Relaxed structures from a DFT study of F on C's site at the C core of the 90° Shockley partial in SiC (F-43m)

They can include metastable forms and reference structures, such as a clean host or a free molecule. Learned potentials proposed many of the starting structures, and made any amorphous part.

The defect in the dipole's cell (C287FSi288, net moment 0.9 μB), relaxed in r2SCAN:
576
Lattice="15.0888 -15.1411 0.0158 16.9147 15.1411 -0.0209 0 0 12.3218" pbc="T T T"
C 15.705 -12.927 0.025
Si 17.456 -12.287 0.02
C 12.053 -10.412 0.023
C 17.39 -10.402 0.011
Si 13.837 -9.775 0.018
C 8.444 -7.883 0.024
C 13.821 -7.882 0.01
Si 15.606 -7.253 0.006
Si 10.242 -7.237 0.01
Si 6.601 -4.696 0.016
C 27.797 -2.87 0.037
C 6.524 -2.805 0.011
Si 24.409 -2.524 0.037
Si 2.869 -2.197 0.021
C 2.609 -0.309 0.043
C 14.306 -0.312 -0.003
C 29.283 -0.326 0.022
Si 0.804 0.323 0.023
Si 6.051 0.358 0.022
C 27.256 2.181 0.034
Si 29.043 2.835 0.017
C 18.159 4.734 -0.006
C 23.565 4.657 0.029
C 12.868 4.768 -0.003
Si 25.358 5.333 0.018
Si 14.631 5.38 -0.005
Si 19.954 5.352 0.001
C 14.633 7.262 0.001
C 19.969 7.251 0.002
Si 11.097 7.853 0.007
Si 16.399 7.891 -0.002
Si 21.758 7.884 0.01
C 11.064 9.728 0.026
C 16.356 9.78 0.001
C 21.731 9.786 0.002
Si 12.807 10.382 0.013
Si 18.124 10.41 -0.001
C 18.022 12.299 -0.002
Si 14.44 12.926 0.009
Si 27.443 0.289 0.057
Si 10.919 0.498 0.134
Si 23.551 2.727 0.065
Si 8.819 0.502 1.165
C 20.029 -10.37 1.53
C 16.489 -7.885 1.545
C 21.771 -7.886 1.529
Si 18.257 -7.252 1.54
Si 23.54 -7.299 1.539
C 18.289 -5.37 1.536
C 23.527 -5.444 1.539
C 12.968 -5.349 1.548
Si 20.061 -4.759 1.535
Si 9.369 -4.66 1.512
Si 14.773 -4.726 1.542
C 20.163 -2.872 1.524
C 14.886 -2.835 1.541
C 9.411 -2.733 1.45
Si 21.941 -2.286 1.541
Si 11.342 -2.15 1.524
Si 16.703 -2.202 1.529
C 22.363 -0.408 1.475
C 16.96 -0.316 1.515
Si 18.79 0.311 1.482
Si 30.164 0.32 1.547
C 3.259 2.227 1.541
C 13.653 2.223 1.533
C 18.977 2.199 1.516
C 8.452 2.317 1.464
Si 20.807 2.799 1.523
Si 4.983 2.9 1.52
Si 10.204 2.945 1.52
Si 15.431 2.852 1.531
C 15.498 4.742 1.534
C 20.856 4.704 1.536
C 10.221 4.796 1.53
Si 6.695 5.396 1.503
Si 11.989 5.384 1.535
Si 17.278 5.369 1.534
C 22.672 7.244 1.55
C 11.984 7.253 1.543
C 17.29 7.262 1.538
Si 13.744 7.881 1.54
Si 19.071 7.891 1.54
C 13.702 9.764 1.544
C 19.038 9.788 1.54
Si 15.455 10.403 1.54
Si 20.82 10.429 1.54
C 15.355 12.29 1.537
Si 17.1 12.934 1.536
C 16.878 14.824 1.534
C 13.05 -12.927 1.571
Si 14.815 -12.291 1.566
C 14.738 -10.404 1.557
Si 11.141 -9.79 1.566
Si 16.506 -9.77 1.551
C 11.133 -7.88 1.554
Si 7.547 -7.23 1.565
Si 12.932 -7.247 1.552
C 7.55 -5.298 1.552
Si 25.266 -4.816 1.59
C 25.197 -2.903 1.634
C 3.821 -2.814 1.563
Si 26.911 -2.227 1.591
Si 5.609 -2.146 1.574
C 26.559 -0.379 1.6
C 5.334 -0.259 1.618
C 11.763 -0.297 1.585
Si 3.479 0.342 1.573
Si 13.509 0.33 1.552
C 24.446 2.077 1.641
Si 26.304 2.757 1.586
C 26.256 4.68 1.557
Si 22.662 5.32 1.565
Si 24.191 0.221 2.048
C 9.096 -0.277 2.893
Si 8.604 -2.104 3.023
C 19.6 -0.338 3.026
Si 21.415 0.259 2.981
Si 7.58 2.944 3.013
C 7.58 4.8 3.038
C 15.714 -12.925 3.104
Si 17.465 -12.286 3.101
C 12.06 -10.407 3.104
C 17.395 -10.403 3.091
Si 13.841 -9.772 3.097
Si 19.149 -9.762 3.081
C 8.444 -7.88 3.104
C 13.826 -7.881 3.09
C 19.129 -7.89 3.078
Si 15.608 -7.251 3.085
Si 20.891 -7.278 3.073
Si 10.239 -7.224 3.091
C 15.646 -5.364 3.081
C 20.9 -5.419 3.074
C 10.258 -5.3 3.075
Si 22.661 -4.852 3.083
Si 12.083 -4.7 3.087
Si 17.43 -4.732 3.075
Si 6.653 -4.637 3.098
C 22.676 -3.025 3.082
C 27.825 -2.882 3.1
C 12.168 -2.804 3.093
C 17.544 -2.846 3.068
C 6.644 -2.67 3.097
Si 2.864 -2.199 3.097
Si 14.03 -2.188 3.083
Si 19.333 -2.224 3.059
C 2.62 -0.308 3.097
C 14.308 -0.306 3.101
C 29.327 -0.322 3.077
Si 0.821 0.324 3.088
Si 10.872 0.347 3.087
Si 16.115 0.324 3.071
Si 27.489 0.297 3.069
C 21.686 2.149 3.078
C 11.019 2.239 3.054
C 16.294 2.215 3.066
C 27.271 2.191 3.109
C 5.823 2.349 3.071
Si 18.094 2.842 3.059
Si 29.05 2.841 3.091
Si 12.795 2.856 3.068
C 12.848 4.74 3.073
C 18.164 4.737 3.069
C 23.562 4.669 3.122
Si 25.361 5.338 3.098
Si 9.343 5.398 3.065
Si 14.62 5.367 3.073
Si 19.96 5.357 3.075
C 9.335 7.255 3.07
C 14.626 7.252 3.077
C 19.978 7.264 3.078
Si 11.099 7.861 3.081
Si 16.395 7.885 3.077
Si 21.773 7.902 3.085
C 11.074 9.732 3.096
C 16.354 9.775 3.078
C 21.762 9.827 3.079
Si 12.818 10.38 3.085
Si 18.121 10.408 3.078
C 18.019 12.298 3.075
Si 14.458 12.928 3.075
Si 6.014 0.498 3.22
Si 23.55 2.746 3.18
Si 24.341 -2.338 3.265
C 23.865 -0.517 3.823
Si 8.109 0.507 4.252
C 22.32 -0.501 4.406
C 8.44 2.318 4.548
Si 14.816 -12.294 4.647
C 14.738 -10.405 4.639
C 20.029 -10.366 4.63
Si 11.155 -9.77 4.643
Si 16.506 -9.771 4.632
C 11.141 -7.867 4.631
C 16.488 -7.886 4.626
C 21.776 -7.883 4.613
Si 18.256 -7.254 4.619
Si 23.544 -7.288 4.627
Si 7.545 -7.228 4.643
Si 12.937 -7.242 4.628
C 18.285 -5.376 4.616
C 23.543 -5.432 4.63
C 7.549 -5.3 4.638
C 12.972 -5.349 4.622
Si 20.054 -4.768 4.612
Si 9.366 -4.661 4.626
Si 14.775 -4.726 4.62
C 20.134 -2.893 4.607
C 3.803 -2.833 4.632
C 14.889 -2.84 4.615
C 9.403 -2.733 4.621
Si 21.898 -2.33 4.601
Si 26.967 -2.26 4.646
Si 11.3 -2.152 4.649
Si 16.7 -2.202 4.605
Si 5.574 -2.147 4.634
C 26.771 -0.369 4.612
C 16.955 -0.317 4.6
Si 13.446 0.341 4.637
Si 18.758 0.315 4.573
Si 30.183 0.317 4.617
C 3.253 2.227 4.631
C 13.642 2.225 4.611
C 18.96 2.205 4.599
Si 15.429 2.848 4.606
Si 20.782 2.819 4.601
Si 4.979 2.907 4.624
Si 10.198 2.899 4.593
C 15.496 4.739 4.612
C 20.846 4.719 4.617
C 26.285 4.722 4.638
C 10.217 4.767 4.6
Si 22.651 5.338 4.643
Si 6.698 5.396 4.589
Si 11.983 5.374 4.612
Si 17.278 5.366 4.611
C 11.982 7.246 4.618
C 17.288 7.258 4.616
C 22.667 7.256 4.629
Si 13.744 7.874 4.617
Si 19.07 7.886 4.619
C 13.706 9.751 4.619
C 19.033 9.781 4.618
Si 15.458 10.399 4.619
Si 20.814 10.42 4.619
C 15.362 12.289 4.616
Si 17.108 12.933 4.617
C 16.904 14.826 4.614
C 13.049 -12.931 4.653
Si 25.296 -4.824 4.667
C 25.285 -2.972 4.713
C 5.161 -0.284 4.688
C 11.583 -0.268 4.689
Si 3.417 0.333 4.657
C 24.575 2.143 4.745
Si 26.354 2.825 4.662
Si 25.034 0.267 5.001
C 7.824 -0.285 5.964
Si 21.483 0.265 6.016
C 17.533 -2.845 6.148
Si 19.324 -2.219 6.133
Si 8.321 -2.138 6.096
C 19.624 -0.337 6.079
Si 16.104 0.324 6.136
Si 27.583 0.269 6.139
C 16.286 2.214 6.147
C 21.69 2.161 6.12
C 5.874 2.254 6.148
C 11.076 2.344 6.148
Si 18.085 2.842 6.141
Si 7.59 2.929 6.101
C 7.579 4.786 6.123
Si 9.345 5.381 6.139
C 9.339 7.236 6.145
C 15.711 -12.926 6.19
Si 17.46 -12.285 6.183
C 12.056 -10.41 6.185
C 17.395 -10.398 6.173
Si 13.839 -9.773 6.179
Si 19.147 -9.745 6.163
C 8.443 -7.877 6.185
C 13.822 -7.881 6.171
C 19.134 -7.872 6.159
Si 15.606 -7.252 6.166
Si 20.902 -7.259 6.154
Si 10.241 -7.235 6.171
C 15.641 -5.364 6.162
C 20.923 -5.384 6.154
C 10.271 -5.326 6.154
Si 22.694 -4.794 6.166
Si 6.6 -4.694 6.177
Si 12.091 -4.712 6.162
Si 17.425 -4.733 6.155
C 22.754 -2.906 6.162
C 27.844 -2.914 6.178
C 6.523 -2.804 6.173
C 12.197 -2.822 6.158
Si 2.872 -2.198 6.184
Si 14.036 -2.196 6.155
C 2.617 -0.31 6.209
C 14.303 -0.312 6.154
C 29.371 -0.336 6.166
Si 0.818 0.322 6.191
Si 6.05 0.358 6.184
C 27.273 2.163 6.196
Si 23.54 2.767 6.211
Si 29.051 2.838 6.178
Si 12.829 2.898 6.151
C 18.158 4.735 6.153
C 23.551 4.687 6.186
C 12.868 4.768 6.154
Si 25.353 5.341 6.174
Si 14.631 5.379 6.155
Si 19.952 5.355 6.157
C 14.633 7.261 6.159
C 19.967 7.253 6.162
Si 11.102 7.847 6.164
Si 16.399 7.889 6.159
Si 21.757 7.887 6.168
C 11.08 9.71 6.186
C 16.357 9.777 6.161
C 21.73 9.788 6.162
Si 12.825 10.356 6.163
Si 18.124 10.409 6.16
C 18.025 12.298 6.16
Si 14.471 12.911 6.162
Si 24.521 -2.327 6.302
Si 10.921 0.497 6.295
C 25.071 -0.507 6.769
Si 8.82 0.501 7.325
C 26.585 -0.495 7.526
C 9.411 -2.733 7.611
C 22.136 -0.384 7.596
Si 18.756 0.312 7.64
C 8.452 2.315 7.625
C 13.053 -12.934 7.734
Si 14.816 -12.293 7.729
C 14.737 -10.406 7.719
C 20.029 -10.371 7.691
Si 11.131 -9.799 7.723
Si 16.505 -9.771 7.713
C 11.128 -7.885 7.714
C 16.487 -7.886 7.706
C 21.772 -7.889 7.69
Si 12.928 -7.251 7.712
Si 18.256 -7.253 7.699
Si 23.542 -7.306 7.697
Si 7.545 -7.228 7.725
C 23.538 -5.457 7.699
C 12.964 -5.352 7.708
C 18.284 -5.372 7.695
C 7.549 -5.297 7.714
Si 20.054 -4.758 7.691
Si 9.368 -4.66 7.673
Si 14.769 -4.728 7.702
C 20.136 -2.873 7.678
C 3.82 -2.815 7.727
C 14.877 -2.837 7.701
Si 21.902 -2.276 7.676
Si 26.962 -2.332 7.721
Si 11.343 -2.15 7.685
Si 16.69 -2.204 7.688
Si 5.609 -2.146 7.737
C 11.766 -0.298 7.747
C 16.939 -0.317 7.675
Si 3.479 0.341 7.74
Si 13.512 0.329 7.713
Si 30.175 0.315 7.709
C 3.26 2.226 7.705
C 13.654 2.223 7.694
C 18.964 2.2 7.677
Si 26.267 2.735 7.725
Si 20.79 2.807 7.677
Si 4.983 2.9 7.682
Si 10.204 2.942 7.68
Si 15.433 2.85 7.692
C 15.498 4.741 7.696
C 20.849 4.71 7.697
C 26.243 4.668 7.711
C 10.221 4.791 7.69
Si 22.652 5.333 7.724
Si 6.695 5.395 7.663
Si 11.991 5.377 7.695
Si 17.278 5.368 7.696
C 11.987 7.241 7.703
C 17.289 7.261 7.701
C 22.668 7.252 7.712
Si 13.745 7.873 7.702
Si 19.071 7.89 7.702
C 13.707 9.754 7.709
C 19.037 9.787 7.704
Si 15.459 10.396 7.704
Si 20.819 10.428 7.703
C 15.362 12.283 7.704
Si 17.105 12.93 7.702
C 16.883 14.822 7.706
Si 25.286 -4.857 7.757
C 25.265 -3.015 7.835
C 5.334 -0.26 7.782
C 24.372 2.107 7.8
Si 23.873 0.235 7.936
C 9.097 -0.278 9.055
Si 21.327 0.265 9.141
Si 19.146 -9.765 9.241
C 19.125 -7.894 9.238
Si 15.603 -7.256 9.245
Si 20.886 -7.284 9.23
C 15.64 -5.368 9.24
C 20.891 -5.426 9.229
C 10.257 -5.303 9.235
Si 22.653 -4.865 9.225
Si 12.081 -4.703 9.248
Si 17.422 -4.736 9.233
C 22.659 -3.039 9.207
C 17.528 -2.85 9.227
Si 14.029 -2.19 9.246
Si 19.309 -2.226 9.215
Si 8.604 -2.105 9.185
C 19.545 -0.338 9.198
C 29.261 -0.335 9.212
Si 10.874 0.346 9.249
Si 16.116 0.322 9.241
Si 27.406 0.269 9.166
C 11.02 2.238 9.216
C 16.294 2.213 9.232
C 21.656 2.152 9.24
C 27.239 2.163 9.248
C 5.823 2.347 9.233
Si 18.093 2.839 9.226
Si 29.034 2.825 9.242
Si 7.58 2.94 9.174
Si 12.796 2.854 9.23
C 12.848 4.738 9.236
C 18.164 4.735 9.234
C 7.579 4.795 9.198
Si 9.342 5.389 9.225
Si 14.62 5.365 9.237
Si 19.959 5.355 9.241
C 9.336 7.243 9.229
C 14.625 7.252 9.244
C 19.978 7.262 9.242
Si 11.105 7.835 9.247
Si 16.394 7.884 9.242
Si 21.772 7.902 9.25
C 16.352 9.774 9.246
C 21.761 9.826 9.243
Si 18.119 10.407 9.244
C 18.016 12.297 9.243
Si 14.455 12.917 9.238
C 15.711 -12.928 9.268
Si 17.463 -12.289 9.264
C 12.047 -10.421 9.262
C 17.392 -10.406 9.252
Si 13.833 -9.78 9.257
C 8.441 -7.885 9.263
C 13.82 -7.888 9.25
Si 10.236 -7.228 9.251
Si 6.652 -4.638 9.261
C 27.831 -2.897 9.277
C 12.167 -2.805 9.255
C 6.644 -2.671 9.259
Si 24.336 -2.376 9.337
Si 2.861 -2.2 9.263
C 2.614 -0.309 9.265
C 14.309 -0.308 9.268
Si 0.811 0.323 9.259
Si 23.508 2.764 9.314
C 23.547 4.678 9.287
Si 25.351 5.331 9.253
C 11.086 9.689 9.265
Si 12.819 10.358 9.254
Si 6.015 0.496 9.383
C 23.82 -0.546 9.698
Si 8.11 0.506 10.413
C 22.317 -0.52 10.502
Si 21.879 -2.348 10.717
C 8.441 2.317 10.709
Si 6.695 5.39 10.749
C 13.029 -12.936 10.808
Si 14.805 -12.3 10.805
C 14.73 -10.411 10.798
C 20.026 -10.37 10.79
Si 11.15 -9.778 10.802
Si 16.5 -9.776 10.792
C 11.137 -7.874 10.791
C 16.482 -7.891 10.786
C 21.77 -7.891 10.772
Si 18.25 -7.26 10.778
Si 23.538 -7.302 10.781
Si 7.545 -7.232 10.804
Si 12.934 -7.247 10.789
C 12.97 -5.353 10.783
C 18.276 -5.381 10.774
C 23.529 -5.447 10.78
C 7.549 -5.303 10.799
Si 25.288 -4.861 10.804
Si 20.043 -4.777 10.764
Si 9.366 -4.663 10.787
Si 14.774 -4.729 10.782
C 25.254 -2.995 10.831
C 20.12 -2.9 10.754
C 3.803 -2.834 10.794
C 14.889 -2.841 10.78
C 9.404 -2.735 10.782
Si 26.938 -2.27 10.804
Si 11.3 -2.153 10.811
Si 16.701 -2.204 10.773
Si 5.574 -2.147 10.796
C 26.679 -0.369 10.773
C 5.161 -0.285 10.85
C 16.96 -0.319 10.778
Si 3.417 0.333 10.819
Si 13.447 0.34 10.802
Si 18.766 0.311 10.76
Si 24.95 0.282 10.774
Si 30.115 0.314 10.783
C 3.252 2.226 10.792
C 13.643 2.224 10.775
C 18.962 2.202 10.771
Si 15.429 2.847 10.771
Si 20.782 2.812 10.774
Si 26.349 2.815 10.816
Si 4.978 2.904 10.784
Si 10.198 2.898 10.755
C 15.496 4.738 10.776
C 20.847 4.712 10.786
C 26.274 4.708 10.793
C 10.216 4.766 10.763
Si 22.651 5.332 10.812
Si 11.984 5.369 10.779
Si 17.278 5.365 10.775
C 11.982 7.24 10.789
C 17.288 7.258 10.78
C 22.668 7.251 10.796
Si 13.742 7.875 10.787
Si 19.07 7.885 10.782
C 13.7 9.758 10.796
C 19.034 9.78 10.781
Si 15.453 10.403 10.787
Si 20.814 10.419 10.781
C 15.348 12.295 10.787
Si 17.096 12.934 10.783
C 16.861 14.826 10.775
C 11.583 -0.268 10.852
C 24.55 2.108 10.876
C 7.825 -0.285 12.125
F 24.468 -0.729 12.2
Si 21.59 0.242 12.206
Si 19.143 -9.75 12.323
C 19.126 -7.88 12.319
Si 20.891 -7.274 12.312
C 15.644 -5.364 12.324
C 20.899 -5.406 12.311
C 10.272 -5.328 12.315
Si 22.658 -4.842 12.316
Si 12.092 -4.713 12.324
Si 17.429 -4.734 12.318
C 22.682 -2.967 12.297
C 12.199 -2.823 12.32
C 17.546 -2.845 12.313
Si 14.038 -2.196 12.319
Si 19.345 -2.224 12.3
Si 8.322 -2.139 12.257
C 19.69 -0.345 12.258
Si 16.108 0.324 12.305
C 21.714 2.141 12.29
C 16.287 2.214 12.312
C 5.874 2.254 12.309
C 11.075 2.345 12.31
Si 18.087 2.842 12.308
Si 7.59 2.929 12.262
Si 12.829 2.899 12.315
C 7.578 4.786 12.284
Si 9.344 5.383 12.301
C 9.335 7.241 12.307
